First-principles data

* amorphous In-Ga mixed oxide with a molar In-to-Ga ratio of 1:5, O atom (bonded to 2 In and 1 Ga; 3.09 Å from the defect) at interstitial H (charge -1; as H on metal; nearest metals Ga at 1.7 Å, In at 2.0 Å, Ga at 3.1 Å, Ga at 3.2 Å and Ga at 3.2 Å): DFT-r2SCAN (remark: such values missed their lab check; a learned potential made the glass; usually not the lowest form at this charge; includes a lasting rearrangement of the glass) quadrupole coupling C_Q of ¹⁷O 5.38 MHz, field-gradient asymmetry η 0.21
* α-cristobalite SiO2(101) with OSiMe3 and OH coverages of 2.4 and 2.4 nm⁻², O atom (in C4H8O; bonded to C, and to Si of the surface) of reacted butanal (turned into C5H11O (with CH3 from the slab, on Si)), coverage 0.61 × 10¹⁴ cm⁻²: PBEsol ΔSCF on r2SCAN+rVV10 geometries (remark: its lab check passed, but had no case like this; one of several forms of this termination; other products may be lower) core-level O 1s binding energy (from the vacuum level of the adsorbate-free surface, calibrated to one measured line) 536.56 eV, core-level O 1s binding-energy shift (relative to the substrate's own line) -0.66 eV
* 4H-SiC, pair made of an O interstitial and a C-on-Si antisite (O_i–C_Si), 4H polytype, charge 0, C1 symmetry, atom: the defect's O, with 1 C and 2 Si as neighbours: DFT-r2SCAN single-atom (Einstein) wavenumber (stiffest axis, with all other atoms held) 1017 cm-1, single-atom (Einstein) wavenumber (middle axis, with all other atoms held) 480 cm-1, single-atom (Einstein) wavenumber (softest axis, with all other atoms held) 307 cm-1
* clean (111) surface of iridium, C atom (bonded to 3 H and C; C-C 1.52 Å; 2.9 Å above the adsorbate-free surface's top heavy atom) of intact adsorbed AlEt3, coverage 0.98 × 10¹⁴ cm⁻²: RPBE ΔSCF on r2SCAN+rVV10 geometries (remark: its lab check passed, but had no case like this; partly dissociated, with a bond stretched by over 18%) core-level C 1s binding energy (from the Fermi level, calibrated to one measured line) 284.07 eV
* SiO2/Si(110) (model 2), mean line of the regular Si atoms inside the amorphous SiO2 in a stack: r2SCAN ΔSCF on HSE06 geometries (remark: one small model of the interface; includes this model's interface dipole) core-level Si 2p binding energy (from the valence band maximum of Si, calibrated to one measured line) 103.40 eV
* B32 LiAl: DFT-PBEsol (remark: not checked against measurements) electron-phonon coupling constant λ 0.276, transport electron-phonon coupling constant λ_tr 0.311, logarithmic average phonon energy ω_log 19.9 meV
* YPdZn [Pnma], r²SCAN meta-GGA geometry, axes labelled c, a, b from longest to shortest: r2SCAN+SOC + Boltzmann transport with a constant mean free path (remark: not checked against measurements) transverse orbital magnetoresistance Δρ/ρ (averaged over three axes, with field times mean free path at 100 T nm) 2.7 %, transverse orbital magnetoresistance Δρ/ρ (averaged over three axes, with field times mean free path at 1000 T nm) 63 %, longitudinal orbital magnetoresistance Δρ/ρ (averaged over three axes, with field times mean free path at 100 T nm) 0.81 %, longitudinal orbital magnetoresistance Δρ/ρ (averaged over three axes, with field times mean free path at 1000 T nm) 16 %
* ferroelectric Pca2_1 HfO2(001) film sandwiched between Nb-terminated NbN(111) electrodes under short-circuit conditions, 8 cation planes thick, rock-salt NbN strained to fit the film, abrupt single-domain model, polarization counted from cubic fluorite, at the interface that the polarization points away from: r2SCAN+rVV10 (remark: not checked against measurements) distance from the film's outermost cations to the electrode's first plane 2.85 Å, buckling of the electrode's first plane 0.22 Å, Bader charge of the nearer half of the electrode 4.92 e/nm², mean Bader charge of the film's outermost O -1.34 e, greatest height of the film's O beyond its outermost cations 1.58 Å
* NiSi2(221) [Fm-3m], outer planes as cut: Si2/Ni/Si2/Ni at depths of 0.0/0.5/0.9/1.4 Å: optB88-vdW//rev-vdW-DF2 (remark: not checked against measurements) work function 5.0 eV [lab value: NiSi2 (Fm-3m): work function 5.03 eV]
* bare Mo(110) versus amorphous SiO2 with 4.1 Si-CH3 per nm², initial uptake of MoCl5 after the inhibitor (dimethylamino)trimethylsilane (100 Pa; a full layer wherever it stays), P_prec = 10 Pa: transition-state theory on optB88-vdW//r2SCAN+rVV10 (no better than guessing on published processes) (remark: r2SCAN+rVV10 missed its lab check on sticking probabilities; first steps on ideal surfaces, not a film's selectivity; one patch of a glass that a learned potential made; the limits are for a further step that takes 1 s or no time; the slab may have a lower form; this approach missed its lab check on selectivity; uptake on Mo(110) may be too high) lower limit of log10 of the uptake rate on Mo(110) over that on methylated SiO2 (250 °C) 17.0, lower limit of log10 of the uptake rate on Mo(110) over that on methylated SiO2 (400 °C) 14.4, lower limit of log10 of the uptake rate on Mo(110) over that on methylated SiO2 (550 °C) 12.6, upper limit of log10 of the uptake rate on Mo(110) over that on methylated SiO2 (250 °C) 20.6, upper limit of log10 of the uptake rate on Mo(110) over that on methylated SiO2 (400 °C) 17.2, upper limit of log10 of the uptake rate on Mo(110) over that on methylated SiO2 (550 °C) 15.0
* uncharged 180° domain wall in an SnS-type monolayer of SnSe, at +2% strain along the armchair axis with the other axis held, started between two rows, two walls per 6 cells: r2SCAN+rVV10 (remark: not checked against measurements; the wall may be at a saddle, and functionals differ widely) wall energy (negative if stripes are preferred) 60.36 meV/Å, peak polar displacement between the walls as a share of the uniform layer's 0.94
* a-In–Ga–Zn–O with cation ratio In:Ga:Zn = 5:1:6, Zn atom (bonded to 4 O; 2.97 Å from the defect) at interstitial H (charge +1; as a hydroxyl; nearest metals Zn at 2.4 Å, Zn at 2.6 Å, In at 2.7 Å, In at 2.9 Å and Zn at 3.0 Å): LAK on r2SCAN geometries (remark: such values missed their lab check; a learned potential made the glass) quadrupole coupling C_Q of ⁶⁷Zn 31.6 MHz
* Cu [Fm-3m]: DFT-PBEsol lattice constant a 3.563 Å [lab value: a = 3.615 Å (ccp)]
* CoI2 adsorbed on Co/Si-terminated CoSi(100): optB88-vdW//rev-vdW-DF2 (remark: the same calculation in rev-vdW-DF2 missed its lab check on binding energies) harmonic free energy of adsorption at 10 Pa (200 °C) -2.92 eV, harmonic free energy of adsorption at 10 Pa (300 °C) -2.64 eV, harmonic free energy of adsorption at 10 Pa (400 °C) -2.35 eV
* Al-segregated Mo(001)/TiN(001) coincidence interface, 1 solute per 0.79 nm², 8:9 surface unit cell match, twist angle 45°, TiN strain -0.7% and -0.7%: DFT-r2SCAN (remark: not checked against measurements; an idealized interface, with no sites tried inside the TiN) free-surface segregation energy from a substitutional site in bulk Mo (negative if bound) (solute on the Mo fracture surface) -1.15 eV
* bare Ru(0001), reaction HfCl4 → HfCl3* + Cl* at a full inhibitor layer of butanal (bound by butanal → C4H7O* + ½ H2; 3.8 per nm²), less one molecule per cell,, 1.57 nm² cell: r2SCAN+rVV10 (remark: not checked against measurements; the inhibitors move aside, over an unknown barrier) reaction energy (from the separated reactants to the adsorbed products) -2.74 eV